InAlO3 (space group R3m) by SevenNet-0+D3(BJ) (machine-learned potential) -> ΔHf -2.38 eV atom⁻¹
PbCdBr2I2 (space group C2/m, no. 12) by GW (G₀W₀@HSE06) -> calculated Eg^dir 4.280 eV